Computed values

[r²SCAN+rVV10] Cl adsorbed on clean GaAs(110), coverage 17.7 nm⁻², 1.35 nm² slab cell (remark: a rebuilt layer, which a real surface needn't reach; this method missed its lab check on level shifts): shift of the vacuum level from the unmodified surface, relative to the potential deep in the slab = 1.66 eV